Calculated properties

Compound & Symmetry & System & Functional & Result \\
\hline
BiSnCu$_{2}$ & P$\bar{6}$m2, #187 & - & MACE-MPA-0 (machine-learned potential) & bulk modulus K 65 GPa \\
GaSe & - & isolated sheet & HSE06@PBE & calculated E$_{g}$ 3.0 eV \\